DFT results

r²SCAN+rVV10 predicts that wurtzite AlN co-doped with Zn (8.33% of cation sites) and V (4.17% of cation sites) (unstressed, disorder represented by a single Al42Zn4V2N48 quasirandom cell) has an ε⊥^S (static, E ⊥ c) of 8.68 and a static dielectric constant along c at fixed strain of 10.24.